Crystal & Space group & System & Functional & Remark & Lattice thermal conductivity along the c axis at 300 K (BTE, MLIP) [W m-1 K-1] \\
\hline
Mn$_2$F$_5$ & P$\bar{1}$, No. 2 & temperature: 300 & Boltzmann equation in PET-OMat, on a structure that the potential relaxed and DFT didn't & without scattering by spins & 1.86 \\